First-principles data

According to PET-OMat-S (machine-learned potential), Mn2PdZn (space group P4/mmm) (+1% biaxial strain in the (001) plane, other dimensions held) has a strain energy per atom of 2.008 meV per atom and an average in-plane stress (σxx + σyy)/2 (tensile > 0) of 2.115 GPa. At the PBE level, the Fe-Ni-Al compound FeNiAl₅ (space group Amm2, #38) shows a magnetic moment of 0.00 μB/atom. According to r2SCAN+rVV10, TiF₄ (titanium fluoride) (space group I4/mmm, #139) has a calculated Eg of 3.47 eV. According to rev-vdW-DF2, GeO (space group Cmc2₁, #36) (at 1 GPa) has an atomic volume of 14.5 Å³ per atom. According to PBE, Rb₂TeCl₃Br₃ (space group R3m, #160) has an atomic volume of 34.8 Å³ per atom. At the vdW-DF2 level, ordered CdS₀.₅Se₀.₅ (space group R3m, #160) (remark: doubtful: the gap is so narrow that the bands may be inverted) shows a harmonic average of the effective mass of holes over crystal directions of 0.123 mₑ. At the PBE+D3(BJ) level, In2GaAs3 (space group Imm2) (+2% biaxial strain in the (001) plane) shows an atomic volume of 27.0 Å³ per atom. According to PBE, Pb₆SeTe₅ (space group C2/m, #12) (+1.2% biaxial strain in the (100) plane) has an average electron effective mass of 0.14 mₑ.